Relaxed structures from a DFT study of IrF6 adsorbed on Al/Ir-terminated IrAl(110) precovered with 7.8 H per nm²

They can include metastable forms and reference structures, such as a clean host or a free molecule. Learned potentials proposed many of the starting structures, and made any amorphous part.

A slab (Al32F6H8Ir33), relaxed in rev-vdW-DF2 with the first 32 atoms held:
79
Lattice="10.4141 0 0 -3.4714 9.8185 0 0 0 22.5" pbc="T T F"
Ir 0.868 1.227 6
Al 3.471 1.227 6
Ir 6.075 1.227 6
Al 8.678 1.227 6
Al 0 3.682 6
Ir 2.603 3.682 6
Al 5.207 3.682 6
Ir 7.81 3.682 6
Ir -0.868 6.136 6
Al 1.736 6.136 6
Ir 4.339 6.136 6
Al 6.943 6.136 6
Al -1.736 8.591 6
Ir 0.868 8.591 6
Al 3.471 8.591 6
Ir 6.075 8.591 6
Al 0 0 8.126
Ir 2.603 0 8.126
Al 5.207 0 8.126
Ir 7.81 0 8.126
Ir -0.868 2.455 8.126
Al 1.736 2.455 8.126
Ir 4.339 2.455 8.126
Al 6.943 2.455 8.126
Al -1.736 4.909 8.126
Ir 0.868 4.909 8.126
Al 3.471 4.909 8.126
Ir 6.075 4.909 8.126
Ir -2.603 7.364 8.126
Al 0 7.364 8.126
Ir 2.603 7.364 8.126
Al 5.207 7.364 8.126
Ir 0.864 1.231 10.206
Al 3.455 1.239 10.241
Ir 6.065 1.232 10.2
Ir 2.589 3.696 10.206
Ir 7.8 3.69 10.236
Ir -0.861 6.127 10.193
Ir 4.359 6.127 10.237
Al -1.746 8.596 10.241
Ir 0.871 8.584 10.193
Al 3.471 8.585 10.233
Al 8.712 1.221 10.265
Al -0.032 3.662 10.293
Al 5.193 3.691 10.253
Al 6.96 6.135 10.275
Al 1.724 6.157 10.261
Ir 6.044 8.592 10.262
Ir 2.568 0.019 12.284
Ir 7.653 0.107 12.26
Ir 4.274 2.488 12.283
Ir 0.83 4.938 12.313
Ir 6.057 4.911 12.349
Ir -2.523 7.353 12.279
Ir 2.61 7.419 12.296
Ir 9.556 2.345 12.383
Al 6.917 2.502 12.38
Al 1.63 9.812 12.435
Al 1.696 2.464 12.501
Al 3.4 4.923 12.45
Al 5.254 7.38 12.544
Al -1.672 4.865 12.88
Al 0.109 7.416 12.925
Al -3.241 9.803 13.329
H 6.844 0.702 13.559
H 6.734 4.228 13.667
H 5.291 5.509 13.659
F 5.507 8.882 13.737
H 4.784 2.102 13.784
H -0.503 9.732 13.846
H 9.142 2.521 13.944
H 0.866 4.928 13.926
H 3.014 7.238 13.863
F -1.838 5.22 14.682
F -0.238 7.46 14.68
Ir -2.32 7.203 14.819
F -2.779 9.223 15
F 6.226 6.848 15.143
F -1.928 7.168 16.736

A slab (Al32F6H8Ir33), relaxed in rev-vdW-DF2 with the first 32 atoms held:
79
Lattice="10.4141 0 0 -3.4714 9.8185 0 0 0 22.5" pbc="T T F"
Ir 0.868 1.227 6
Al 3.471 1.227 6
Ir 6.075 1.227 6
Al 8.678 1.227 6
Al 0 3.682 6
Ir 2.603 3.682 6
Al 5.207 3.682 6
Ir 7.81 3.682 6
Ir -0.868 6.136 6
Al 1.736 6.136 6
Ir 4.339 6.136 6
Al 6.943 6.136 6
Al -1.736 8.591 6
Ir 0.868 8.591 6
Al 3.471 8.591 6
Ir 6.075 8.591 6
Al 0 0 8.126
Ir 2.603 0 8.126
Al 5.207 0 8.126
Ir 7.81 0 8.126
Ir -0.868 2.455 8.126
Al 1.736 2.455 8.126
Ir 4.339 2.455 8.126
Al 6.943 2.455 8.126
Al -1.736 4.909 8.126
Ir 0.868 4.909 8.126
Al 3.471 4.909 8.126
Ir 6.075 4.909 8.126
Ir -2.603 7.364 8.126
Al 0 7.364 8.126
Ir 2.603 7.364 8.126
Al 5.207 7.364 8.126
Ir 0.844 1.241 10.194
Al 3.459 1.248 10.248
Ir 6.057 1.244 10.203
Ir 2.578 3.7 10.201
Al 5.192 3.687 10.244
Ir 7.795 3.691 10.218
Ir -0.862 6.135 10.215
Ir 4.305 6.158 10.219
Ir 0.867 8.595 10.24
Ir 6.063 8.601 10.209
Al 8.678 1.233 10.267
Al -0.027 3.686 10.271
Al 6.958 6.144 10.269
Al 1.716 6.164 10.281
Al -1.758 8.586 10.273
Al 3.457 8.596 10.261
Ir 2.617 0.007 12.275
Ir -0.833 2.413 12.336
Ir 4.371 2.442 12.311
Ir 0.881 4.886 12.315
Ir 6.07 4.885 12.255
Ir -2.531 7.331 12.297
Ir 4.373 9.8 12.298
Ir 2.645 7.358 12.372
Al 5.225 0.027 12.457
Al 1.744 2.431 12.5
Al 6.967 2.429 12.496
Al 3.467 4.853 12.451
Al 5.28 7.362 12.452
Al -1.703 4.84 12.798
Al 0.034 7.354 12.81
Al 0.04 0.012 12.876
H 5.491 5.315 13.727
H 3.434 6.755 13.666
H 1.972 8.015 13.699
H 2.393 0.214 13.867
H 7.527 0.227 13.872
H 9.356 2.555 13.933
H 3.98 2.734 13.861
H 0.658 5.015 13.91
F 6.928 9.017 14.428
F 8.233 5.177 14.46
F -0.125 7.549 14.571
Ir -2.149 7.263 15.142
F 6.511 6.867 15.765
F -1.829 8.813 16.163
F -1.203 6.189 16.362

A slab (Al32F6H8Ir33), relaxed in rev-vdW-DF2 with the first 32 atoms held:
79
Lattice="10.4141 0 0 -3.4714 9.8185 0 0 0 22.5" pbc="T T F"
Ir 0.868 1.227 6
Al 3.471 1.227 6
Ir 6.075 1.227 6
Al 8.678 1.227 6
Al 0 3.682 6
Ir 2.603 3.682 6
Al 5.207 3.682 6
Ir 7.81 3.682 6
Ir -0.868 6.136 6
Al 1.736 6.136 6
Ir 4.339 6.136 6
Al 6.943 6.136 6
Al -1.736 8.591 6
Ir 0.868 8.591 6
Al 3.471 8.591 6
Ir 6.075 8.591 6
Al 0 0 8.126
Ir 2.603 0 8.126
Al 5.207 0 8.126
Ir 7.81 0 8.126
Ir -0.868 2.455 8.126
Al 1.736 2.455 8.126
Ir 4.339 2.455 8.126
Al 6.943 2.455 8.126
Al -1.736 4.909 8.126
Ir 0.868 4.909 8.126
Al 3.471 4.909 8.126
Ir 6.075 4.909 8.126
Ir -2.603 7.364 8.126
Al 0 7.364 8.126
Ir 2.603 7.364 8.126
Al 5.207 7.364 8.126
Ir 0.844 1.241 10.195
Al 3.459 1.247 10.247
Ir 6.057 1.244 10.203
Ir 2.578 3.7 10.201
Al 5.193 3.687 10.244
Ir 7.796 3.691 10.218
Ir -0.862 6.135 10.214
Ir 4.305 6.158 10.219
Ir 0.867 8.595 10.241
Ir 6.063 8.601 10.208
Al 8.679 1.233 10.266
Al -0.027 3.686 10.271
Al 6.959 6.144 10.269
Al 1.717 6.164 10.281
Al -1.757 8.587 10.273
Al 3.457 8.595 10.261
Ir 2.621 0.007 12.276
Ir -0.834 2.413 12.335
Ir 4.372 2.441 12.311
Ir 0.881 4.886 12.316
Ir 6.072 4.885 12.255
Ir -2.529 7.33 12.297
Ir 4.373 9.801 12.297
Ir 2.645 7.358 12.373
Al 5.229 0.027 12.458
Al 1.745 2.431 12.499
Al 6.967 2.429 12.497
Al 3.468 4.853 12.451
Al 5.28 7.361 12.452
Al -1.705 4.84 12.8
Al 0.035 7.352 12.811
Al 0.041 0.011 12.872
H 5.499 5.308 13.731
H 3.433 6.754 13.667
H 1.972 8.012 13.701
H 2.379 0.227 13.864
H 7.545 0.217 13.876
H 9.357 2.553 13.932
H 3.983 2.733 13.861
H 0.657 5.019 13.91
F 6.928 9.019 14.426
F 8.238 5.18 14.463
F -0.123 7.553 14.571
Ir -2.147 7.269 15.142
F 6.514 6.872 15.767
F -1.828 8.821 16.159
F -1.202 6.198 16.366

A slab (Al32F6H8Ir33), relaxed in rev-vdW-DF2 with the first 32 atoms held:
79
Lattice="10.4141 0 0 -3.4714 9.8185 0 0 0 22.5" pbc="T T F"
Ir 0.868 1.227 6
Al 3.471 1.227 6
Ir 6.075 1.227 6
Al 8.678 1.227 6
Al 0 3.682 6
Ir 2.603 3.682 6
Al 5.207 3.682 6
Ir 7.81 3.682 6
Ir -0.868 6.136 6
Al 1.736 6.136 6
Ir 4.339 6.136 6
Al 6.943 6.136 6
Al -1.736 8.591 6
Ir 0.868 8.591 6
Al 3.471 8.591 6
Ir 6.075 8.591 6
Al 0 0 8.126
Ir 2.603 0 8.126
Al 5.207 0 8.126
Ir 7.81 0 8.126
Ir -0.868 2.455 8.126
Al 1.736 2.455 8.126
Ir 4.339 2.455 8.126
Al 6.943 2.455 8.126
Al -1.736 4.909 8.126
Ir 0.868 4.909 8.126
Al 3.471 4.909 8.126
Ir 6.075 4.909 8.126
Ir -2.603 7.364 8.126
Al 0 7.364 8.126
Ir 2.603 7.364 8.126
Al 5.207 7.364 8.126
Ir 0.888 1.224 10.21
Ir 6.055 1.234 10.223
Al 8.681 1.207 10.24
Ir 7.816 3.673 10.19
Ir -0.88 6.148 10.198
Ir 4.354 6.125 10.195
Ir 0.876 8.587 10.202
Al 3.486 8.589 10.245
Ir 6.084 8.584 10.211
Al 3.468 1.236 10.286
Al 0.004 3.702 10.272
Ir 2.606 3.676 10.276
Al 5.207 3.677 10.262
Al 1.708 6.128 10.274
Al 6.959 6.127 10.263
Al -1.72 8.591 10.271
Ir 2.577 0.019 12.335
Ir 9.51 2.46 12.264
Ir 6.061 4.939 12.307
Ir 0.744 4.967 12.301
Ir -2.606 7.367 12.319
Ir 2.603 7.368 12.282
Ir 4.349 9.801 12.302
Ir 4.371 2.47 12.372
Al 6.975 2.476 12.428
Al 1.722 9.777 12.434
Al 10.402 0.008 12.519
Al 3.467 4.971 12.467
Al 5.203 7.37 12.536
Al 1.656 2.401 12.75
Al 8.576 4.88 12.923
Al -0.006 7.43 12.856
H 5.179 1.859 13.657
H 3.738 3.122 13.706
H 7.366 0.298 13.832
H -0.713 2.28 13.86
H 6.261 4.808 13.907
H -2.334 7.187 13.902
H 2.797 7.22 13.882
H -0.676 9.685 13.933
F 1.676 3.265 14.291
F 0.318 7.071 14.546
F 8.744 4.696 14.676
Ir 0.369 4.977 15.172
F 2.158 5.352 15.715
F 0.144 3.381 16.145
F -0.51 5.993 16.483

A slab (Al32F6H8Ir33), relaxed in rev-vdW-DF2 with the first 32 atoms held:
79
Lattice="10.4141 0 0 -3.4714 9.8185 0 0 0 22.5" pbc="T T F"
Ir 0.868 1.227 6
Al 3.471 1.227 6
Ir 6.075 1.227 6
Al 8.678 1.227 6
Al 0 3.682 6
Ir 2.603 3.682 6
Al 5.207 3.682 6
Ir 7.81 3.682 6
Ir -0.868 6.136 6
Al 1.736 6.136 6
Ir 4.339 6.136 6
Al 6.943 6.136 6
Al -1.736 8.591 6
Ir 0.868 8.591 6
Al 3.471 8.591 6
Ir 6.075 8.591 6
Al 0 0 8.126
Ir 2.603 0 8.126
Al 5.207 0 8.126
Ir 7.81 0 8.126
Ir -0.868 2.455 8.126
Al 1.736 2.455 8.126
Ir 4.339 2.455 8.126
Al 6.943 2.455 8.126
Al -1.736 4.909 8.126
Ir 0.868 4.909 8.126
Al 3.471 4.909 8.126
Ir 6.075 4.909 8.126
Ir -2.603 7.364 8.126
Al 0 7.364 8.126
Ir 2.603 7.364 8.126
Al 5.207 7.364 8.126
Ir 0.845 1.24 10.201
Al 3.453 1.241 10.239
Ir 6.053 1.244 10.198
Ir 2.581 3.699 10.203
Ir 7.786 3.696 10.239
Ir -0.868 6.131 10.211
Ir 4.336 6.145 10.223
Ir 0.851 8.607 10.198
Ir 6.066 8.6 10.221
Al 8.681 1.23 10.269
Al -0.023 3.686 10.273
Al 5.19 3.696 10.255
Al 6.955 6.145 10.29
Al 1.715 6.163 10.265
Al -1.754 8.582 10.271
Al 3.459 8.602 10.254
Ir -0.83 2.418 12.32
Ir 4.351 2.424 12.303
Ir 0.898 4.903 12.31
Ir 6.048 4.891 12.342
Ir -2.502 7.335 12.306
Ir 2.636 7.355 12.313
Ir -0.834 9.804 12.269
Ir 4.363 9.795 12.303
Al 6.963 2.4 12.435
Al 1.744 2.433 12.505
Al 3.447 4.884 12.472
Al 5.236 7.372 12.484
Al 1.764 9.807 12.497
Al 0.041 0.031 12.847
Al -1.659 4.874 12.756
Al 0.121 7.389 12.901
H 6.695 4.154 13.637
H 5.349 5.531 13.678
H 2.339 0.239 13.842
H 7.494 0.214 13.874
H 4.043 2.616 13.885
H 9.192 2.669 13.875
H 0.644 5.082 13.895
H 2.449 7.515 13.913
F 6.939 8.998 14.381
F 8.437 5.216 14.462
F -0.075 7.616 14.648
Ir -2.106 7.288 15.157
F 6.542 6.832 15.713
F -1.896 8.85 16.185
F -1.188 6.252 16.428

A slab (Al32F6H8Ir33), relaxed in rev-vdW-DF2 with the first 32 atoms held:
79
Lattice="10.4141 0 0 -3.4714 9.8185 0 0 0 22.5" pbc="T T F"
Ir 0.868 1.227 6
Al 3.471 1.227 6
Ir 6.075 1.227 6
Al 8.678 1.227 6
Al 0 3.682 6
Ir 2.603 3.682 6
Al 5.207 3.682 6
Ir 7.81 3.682 6
Ir -0.868 6.136 6
Al 1.736 6.136 6
Ir 4.339 6.136 6
Al 6.943 6.136 6
Al -1.736 8.591 6
Ir 0.868 8.591 6
Al 3.471 8.591 6
Ir 6.075 8.591 6
Al 0 0 8.126
Ir 2.603 0 8.126
Al 5.207 0 8.126
Ir 7.81 0 8.126
Ir -0.868 2.455 8.126
Al 1.736 2.455 8.126
Ir 4.339 2.455 8.126
Al 6.943 2.455 8.126
Al -1.736 4.909 8.126
Ir 0.868 4.909 8.126
Al 3.471 4.909 8.126
Ir 6.075 4.909 8.126
Ir -2.603 7.364 8.126
Al 0 7.364 8.126
Ir 2.603 7.364 8.126
Al 5.207 7.364 8.126
Ir 0.863 1.229 10.212
Al 3.477 1.238 10.24
Ir 6.101 1.211 10.224
Ir 2.595 3.683 10.211
Al 5.19 3.679 10.237
Ir 7.812 3.684 10.198
Ir -0.868 6.127 10.203
Ir 4.325 6.144 10.205
Ir 0.881 8.585 10.186
Al 8.679 1.209 10.274
Al 0.003 3.694 10.26
Al 1.731 6.159 10.278
Al 6.935 6.152 10.264
Al -1.73 8.574 10.263
Al 3.487 8.569 10.296
Ir 6.065 8.608 10.258
Ir -0.851 2.46 12.291
Ir 4.323 2.467 12.291
Ir 0.884 4.932 12.321
Ir 6.009 4.921 12.262
Ir -2.573 7.34 12.277
Ir -0.791 9.792 12.267
Al 6.95 2.511 12.421
Ir 2.602 7.35 12.388
Al 1.71 9.785 12.43
Ir 4.311 9.812 12.379
Al 1.737 2.446 12.515
Al 3.459 4.907 12.515
Al 0.057 0.056 12.591
Al 8.676 4.864 12.639
Al 5.2 7.262 13.031
Al 0.011 7.387 13.084
H 6.96 0.618 13.648
H 5.013 9.315 13.74
H 4.854 2.108 13.79
H 6.279 4.611 13.825
H 2.532 0.192 13.86
H 9.384 2.603 13.892
H 0.648 5.096 13.91
H 2.516 7.407 14.004
F 8.518 5.282 14.322
F -3.254 9.415 14.272
F 5.738 7.248 14.823
F -0.529 7.461 14.867
Ir 7.809 7.355 14.986
F 7.879 6.069 16.376
F -2.741 8.643 16.368

A slab (Al32H8Ir32), relaxed in rev-vdW-DF2 with the first 32 atoms held:
72
Lattice="10.4141 0 0 -3.4714 9.8185 0 0 0 22.5" pbc="T T F"
Ir 0.868 1.227 6
Al 3.471 1.227 6
Ir 6.075 1.227 6
Al 8.678 1.227 6
Al 0 3.682 6
Ir 2.603 3.682 6
Al 5.207 3.682 6
Ir 7.81 3.682 6
Ir -0.868 6.136 6
Al 1.736 6.136 6
Ir 4.339 6.136 6
Al 6.943 6.136 6
Al -1.736 8.591 6
Ir 0.868 8.591 6
Al 3.471 8.591 6
Ir 6.075 8.591 6
Al 0 0 8.126
Ir 2.603 0 8.126
Al 5.207 0 8.126
Ir 7.81 0 8.126
Ir -0.868 2.455 8.126
Al 1.736 2.455 8.126
Ir 4.339 2.455 8.126
Al 6.943 2.455 8.126
Al -1.736 4.909 8.126
Ir 0.868 4.909 8.126
Al 3.471 4.909 8.126
Ir 6.075 4.909 8.126
Ir -2.603 7.364 8.126
Al 0 7.364 8.126
Ir 2.603 7.364 8.126
Al 5.207 7.364 8.126
Ir 0.878 1.218 10.209
Ir 6.091 1.216 10.237
Ir 2.616 3.673 10.216
Ir 7.825 3.678 10.208
Ir -0.839 6.116 10.206
Ir 4.351 6.13 10.209
Ir 0.876 8.579 10.208
Ir 6.035 8.62 10.242
Al 3.469 1.221 10.283
Al 8.676 1.234 10.282
Al 0.011 3.679 10.278
Al 5.212 3.686 10.283
Al 1.742 6.127 10.278
Al 6.961 6.149 10.262
Al -1.742 8.569 10.262
Al 3.464 8.591 10.282
Ir 2.534 0.001 12.344
Ir 4.297 2.485 12.334
Ir 9.507 2.496 12.337
Ir 6.051 4.975 12.344
Ir 2.551 7.387 12.338
Ir 7.79 7.378 12.267
Ir 7.775 0.025 12.403
Al 6.918 2.529 12.44
Ir 0.825 4.94 12.351
Al 1.657 9.817 12.44
Al 0.001 0.05 12.456
Al 1.712 2.473 12.498
Al 3.446 4.926 12.498
Al 8.646 4.921 12.511
Al 5.16 7.346 12.457
Al -0.023 7.39 12.511
H 6.971 0.593 13.701
H 5.138 9.255 13.684
H 4.772 2.149 13.857
H -0.525 2.249 13.897
H 1.284 4.615 13.879
H 6.45 4.746 13.903
H 2.912 7.109 13.897
H -0.591 9.524 13.905
